Computed values

Formula, Case, Theory, Remark, lg(k_des/s⁻¹) at T = 200 °C, lg(k_des/s⁻¹) at T = 300 °C, lg(k_des/s⁻¹) at T = 400 °C
Al(N(CH3)2)2(dmap) adsorbed on Al-terminated NiAl(100), dmap: 1-dimethylamino-2-propoxide, detailed balance with unit sticking on rev-vdW-DF2, this method missed its lab check on binding energies, -13.9, -7.9, -3.7
Al(iPr-amd)(CH3)2 adsorbed on the aluminum-terminated Ni2Al3(10-11) slab, "iPr-amd: N,N'-diisopropylacetamidinate", detailed balance with unit sticking on r2SCAN+rVV10//rev-vdW-DF2, "the same calculation in rev-vdW-DF2 missed its lab check on binding energies; some starts fell apart, so it may be short-lived", 2.2, 5.6, 8.0
tmeda adsorbed on Co/Si-terminated CoSi2(110), tmeda: tetramethylethylenediamine, detailed balance with unit sticking on rev-vdW-DF2, this method missed its lab check on binding energies, 4.8, 7.3, 9.0
Cu(hfac)2 adsorbed on Al/Cu-terminated η2-CuAl(001) (axes b < c < a), hfac: hexafluoroacetylacetonate, detailed balance with unit sticking on rev-vdW-DF2, this method missed its lab check on binding energies, -36.1, -26.5, -19.7